Calculated properties

- InGaZnO₄ (R3m) containing 1.4×10²¹ cm⁻³ of Sb_Ga defects (11.1% of Ga sites), host crystal with unmixed Ga and Zn layers at its undoped r2SCAN lattice constants, regularly spaced neutral dopants on sites with mirror symmetry only, without spin-orbit effects: DFT-r2SCAN (remark: not checked against measurements; another form is close in energy, and other methods may prefer it) change in VBM energy due to doping, with the host atom cores as reference 0.000 eV, spectral weight retained by the valence band edge 97 %, Sb contribution to the valence band maximum 0.1 %
- Si (Fd-3m) with Se on 0.781% of the Si sites (3.9×10²⁰ cm⁻³), periodic array of neutral dopants, at the undoped r2SCAN lattice, no spin-orbit coupling: DFT-r2SCAN (remark: not checked against measurements; its carriers are neither clearly free nor bound) change in VBM energy due to doping, with the host atom cores as reference -0.043 eV, spectral weight retained by the valence band edge 98 %, Se contribution to the valence band maximum 0.8 %